First-principles data

HSE06 on r2SCAN+rVV10 geometries predicts that a free-standing (010) slab of polar orthorhombic (Pca21) Hf0.5Zr0.5O2 with 7 cation layers (polar axis along c, alternating Hf and Zr planes, clean surfaces) (remark: this method missed its lab check; the k-mesh can miss a band edge) has a depth of the bulk valence band maximum below the higher of the two surface vacuum levels of 8.53 eV and an ionisation energy from the bulk band edge (face with the lower vacuum level) of 8.46 eV.

r2SCAN+rVV10 predicts that an unsupported (110) nanosheet comprising 8 cationic layers of c-ZrO2 (Fm-3m) (H2O adsorbed on both faces, 3 per 36 Å² on each) (remark: not checked against measurements; the film left that phase as it relaxed, and what it became depends on the search; some molecules are loosely bound and turn easily; sensitive to the arrangement of H; the k-mesh can miss a band edge) has an ionisation energy I (mean of top and bottom faces) of 7.29 eV, an Eea averaged over the two sides of 2.49 eV and a theoretical VBM–CBM gap (counting any surface states) of 4.79 eV.

HSE06 on r2SCAN+rVV10 geometries gives a free-standing (010) slab of polar orthorhombic (Pca21) HfO2 with 6 cation layers (c as the polar axis, uptake of 3 H2O per surface in a 26 Å² cell) (remark: this method missed its lab check; some molecules are loosely bound and turn easily; sensitive to the arrangement of H; the k-mesh can miss a band edge) a depth of the bulk valence band maximum below the higher of the two surface vacuum levels of 7.27 eV and an ionisation energy from the bulk band edge (face with the lower vacuum level) of 7.22 eV.